Within DFT-r2SCAN, an O atom (bonded to 3 In and 1 Zn; 3.37 Å from the defect) at an O vacancy (charge 0; the missing O was bonded to 1 Ga and 3 Zn; nearest metals Zn at 1.6 Å, Ga at 1.7 Å, Zn at 2.3 Å, Zn at 2.5 Å and In at 3.2 Å) in a-In–Ga–Zn–O with cation ratio In:Ga:Zn = 3:2:1 (remark: not checked against measurements; a learned potential made the glass; with the core hole its sign may differ) is found to have an initial-state O 1s core-level binding energy shift relative to the O average in the defect-free film of -0.21 eV and an initial-state contribution to the O 1s binding energy shift, referenced to the same atom with no defect present of -0.03 eV.